Computed values

* N4 Si2 Sr1 Zn1 (#82): PBEsol Debye temperature from elastic constants 548.3 K
* CsSeO4 (P-1): HISS Debye temperature from elastic constants 151.3 K
* Y2ZrScP2 (Immm): PBEsol Debye temperature from elastic constants 417.3 K
* Cu1 Ir2 Zr1 (#123): PBEsol Debye temperature from elastic constants 364.5 K